When Ba2MgMoO6 (space group R-3m) is calculated with r2SCAN+rVV10, the crystal density is 5.99 g/cm³, the E_compound − E_competing phases is 51 meV/atom and the atomisation energy per atom is 5.85 eV atom⁻¹.
We ran PBE on LaGeO2N (space group P212121) and found that its ΔHf is -1.90 eV atom⁻¹.
We ran r2SCAN+U on Co3O(PO4)2(OH) (space group P1) and found that its crystal density is 4.02 g/cm³ and its E_compound − E_competing phases is 48 meV/atom.
We ran r2SCAN on Li4Ga2GeAs2 (space group I-4m2) and found that its net magnetic moment μ is 0.00 μB/atom.
When NaV2F6 (space group Pc) is calculated with r2SCAN+U (remark: the magnetic order is undecided), the net magnetic moment μ is 0.56 μB/atom.
When LiBeH3 (space group Cc) is calculated with r2SCAN, the ΔHf is -0.24 eV atom⁻¹.
We ran the learned potential PET-MAD, at its own relaxed structure and not DFT's on Ag2AuSI (space group P21) and found that its volume of the structure optimised with an ML potential alone is 26.32 Å³ per atom, its E_form (relaxed and evaluated with an ML potential) is -0.187 eV atom⁻¹ and its energy relative to competing phases after MLIP-only relaxation is 2 meV/atom.
We ran PBEsol on MgFeSiO4 (space group Imm2) and found that its net magnetic moment μ is 0.00 μB/atom.
When Nb4Co8Al3Si (space group I4/mmm) is calculated with r2SCAN, the calculated band gap Eg is 0.00 eV.
We ran r2SCAN on NbReF8 (space group Cmmm) and found that its crystal density is 5.54 g/cm³, its E_compound − E_competing phases is 151 meV/atom and its atomisation energy per atom is 4.81 eV atom⁻¹.
We ran r2SCAN on Mg2ZrCl2F6 (space group C2/m) and found that its average volume per atom is 18.4 Å³ per atom.
When Pb2O3 (space group R3c) is calculated with HSE06, the calculated min. direct gap is 1.74 eV.
When PtSnI8 (space group C2) is calculated with HSE06, the calculated min. direct gap is 1.10 eV.
When Bi2GeTeO8 (space group P-1) is calculated with r2SCAN, the ΔHf is -1.38 eV atom⁻¹.
We ran r2SCAN+rVV10 on MgFeO2(OH) (space group P3m1) and found that its ΔHf is -1.96 eV atom⁻¹.
We ran PBEsol, at 300 K with vibrations on V3Ni12Rh8B6 (space group Fm-3m) and found that its atomic volume at 300 K with phonon contributions (PBEsol) is 10.72 Å³ per atom.
Experimentally, NaOH (Cmcm) has a density of 2.03 g/cm³ and a cohesive energy of 999.75 kJ/mol (enthalpy of atomisation at 298 K). When NaOH (space group P63/mcm) is calculated with r2SCAN, the crystal density is 2.31 g/cm³, the E_compound − E_competing phases is 35 meV/atom and the atomisation energy per atom is 3.49 eV atom⁻¹.
We ran r2SCAN on RbRuF6 (space group R-3) and found that its average volume per atom is 15.7 Å³ per atom.
We ran r2SCAN on Sc4CF6 (space group P-43m) and found that its net magnetic moment μ is 0.00 μB/atom.
We ran r2SCANh on Cs2ZnSiO4 (space group Fmm2) and found that its net magnetic moment μ is 0.00 μB/atom.
We ran r2SCAN+U on Cr3O8 (space group P21/c) (element: Li) and found that its average binding energy of interstitial Li is 4.89 eV atom⁻¹, its average Li intercalation voltage is 4.89 V, its relative volume change on filling with lithium is -9.1 %, its lithium uptake in atoms per formula unit is 1 and its decomposition energy after filling with lithium (negative if stable) is -13 meV/atom.
When Rh4PbAs3 (space group Imm2) is calculated with r2SCAN, the shear modulus is 58 GPa and the modulus of elasticity is 155 GPa.
We ran r2SCAN+U on Ca2CoFeO6 (space group I4/m) and found that its net magnetic moment μ is 0.70 μB/atom.
We ran r2SCAN on ThNi2Pt3 (space group P6/mmm) and found that its calculated band gap Eg is 0.00 eV.
We ran PBEsol on antiperovskite Ti3InC and found that its ΔHf is -0.62 eV atom⁻¹.
When Ba2HfP2S (space group P-3m1) is calculated with r2SCAN+rVV10, the ΔHf is -1.64 eV atom⁻¹.
We ran r2SCAN on Nb5GaSb2 (space group I4/mcm) and found that its average volume per atom is 18.3 Å³ per atom.
We ran PBE on Ti3Nb3Sb2 (space group R32) and found that its average volume per atom is 18.1 Å³ per atom.
When K2EuNbO4S (space group P4/nmm) is calculated with PBEsol, the Hubbard-I f-to-conduction-band excitation energy is 8.3 eV.
When Fe0.5Ni0.5 (alloy, γ (disordered fcc), Fm-3m) is measured, the Curie temperature is 790 K. When tetrataenite (FeNi) (transition: Curie) is calculated with PBE force theorem, Monte Carlo, the force-theorem Curie point is 1297 K.
We ran PBE on CsTl4F5 (space group I4/m) and found that its crystal density is 6.98 g/cm³, its E_compound − E_competing phases is 27 meV/atom and its atomisation energy per atom is 3.34 eV atom⁻¹.
We ran HSE06 on SrCu2SiSe4 (space group Ama2) and found that its calculated min. direct gap is 2.56 eV, its crystal density is 4.68 g/cm³ and its E_compound − E_competing phases is 83 meV/atom.